## tetragonal lanthanum orthovanadate (I4_1/amd, no. 141), neutral O-site vacancy, O-rich conditions
r2SCAN+U results
formation energy: 5.60 eV

## Li2MgHf2N4 (R-3m, no. 166), neutral N-site vacancy, N-rich conditions
DFT (r2SCAN) results
formation energy: 4.36 eV

## CuSc3O6 (R3, no. 146), neutral O-site vacancy, O-rich conditions
DFT (r2SCAN) results
formation energy: 2.26 eV

## K2CuBi (Cmcm, no. 63), neutral Cu-site vacancy, Cu-rich conditions
DFT (r2SCAN) results
formation energy: 0.21 eV

## Co2N (Pnnm), neutral N vacancy, N-rich
DFT (r2SCAN) results
formation energy: 0.37 eV

## Mg2NiRhAs2 (P-4m2, no. 115), neutral Mg-site vacancy, Mg-rich conditions
DFT (r2SCAN) results
formation energy: -1.59 eV

## Ta5PtZn2 (P-4m2), neutral Zn vacancy, Zn-rich
DFT (r2SCAN) results
formation energy: 2.93 eV

## PbBe4TiO7 (P6_3mc, no. 186), neutral O-site vacancy, O-rich conditions
DFT (r2SCAN) results
formation energy: 6.62 eV

## Al38VN39 (P31m), neutral N vacancy, N-rich
DFT (r2SCAN) results
formation energy: 4.67 eV

## Cs8PbSn3Te12 (P1, no. 1), neutral Te-site vacancy, Te-rich conditions
HSE06+D3 results
formation energy: 0.09 eV

## CaVSi2O6 (C2/c, no. 15), neutral Si-site vacancy, Si-rich conditions
r2SCAN+U results
formation energy: 4.32 eV

## Ca3Al22N24 (P-3m1, no. 164), neutral N-site vacancy, N-rich conditions
DFT (r2SCAN) results
formation energy: 4.46 eV

## Ir3OsSb3Te2S3 (R3, no. 146), neutral Sb-site vacancy, Sb-rich conditions
r2SCAN+rVV10 results
formation energy: 4.84 eV

## Ba3BiO5 (C2/m), neutral Ba vacancy, Ba-rich
r2SCAN+rVV10 results
formation energy: 4.85 eV

## ErY2CuO6 (C2/m, no. 12), neutral O-site vacancy, O-rich conditions
DFT (r2SCAN) results
formation energy: 2.58 eV

## KBTeO5 (Pna2_1, no. 33), neutral O-site vacancy, O-rich conditions
DFT (r2SCAN) results
formation energy: 1.87 eV

## Pd4Pt4Ga (I4/mmm), neutral Pt vacancy, Pt-rich
DFT (r2SCAN) results
formation energy: 0.74 eV

## K2Zn3H8 (P2_1/c, no. 14), neutral Zn-site vacancy, Zn-rich conditions
DFT (r2SCAN) results
formation energy: 0.36 eV

## Li3CuMgBeAl4Se2S8 (P1), neutral Al vacancy, Al-rich
DFT (r2SCAN) results
formation energy: 4.12 eV

## Ba11Sb4Te5 (Cc), neutral Te vacancy, Te-rich
r2SCAN+rVV10 results
formation energy: 4.53 eV

## GaAl2Se3 (C2/m), neutral Se vacancy, Se-rich
r2SCAN+D4 results
formation energy: 3.10 eV

## Gd3Ga5O12 (Ia-3d), neutral O vacancy, O-rich
DFT (r2SCAN) results
formation energy: 5.02 eV

## Ag3MgAlSiO6 (P-6c2, no. 188), neutral O-site vacancy, O-rich conditions
DFT (r2SCAN) results
formation energy: 4.72 eV

## Th3MnSi5 (Fdd2, no. 43), neutral Mn-site vacancy, Mn-rich conditions
DFT (r2SCAN) results
formation energy: 0.38 eV

## Al2HfO5 (Cmcm), neutral O vacancy, O-rich
hybrid DFT (HSE06) results
formation energy: 6.20 eV

## sodium bismuth disulfide (NaBiS2) (R-3m, no. 166), neutral Bi-site vacancy, Bi-rich conditions
r2SCAN+rVV10 results
formation energy: 4.19 eV

## Sr2TaN3 (C2/c, no. 15), neutral N-site vacancy, N-rich conditions
DFT (r2SCAN) results
formation energy: 3.75 eV

## gurimite (barium orthovanadate), neutral O-site vacancy, O-rich conditions
DFT (r2SCAN) results
formation energy: 5.50 eV

## ScInP2 (P3m1, no. 156), neutral In-site vacancy, In-rich conditions
r2SCAN+rVV10 results
formation energy: 2.69 eV

## CoGeTeO6 (Cm), neutral O vacancy, O-rich
r2SCAN+U results
formation energy: 1.36 eV

## CdSnSe2 (Cmc21), neutral Cd vacancy, Cd-rich
DFT (r2SCAN) results
formation energy: 2.79 eV

## BiSbTeSe2 (R3m, no. 160), neutral Bi-site vacancy, Bi-rich conditions
r2SCAN+rVV10 results
formation energy: 2.42 eV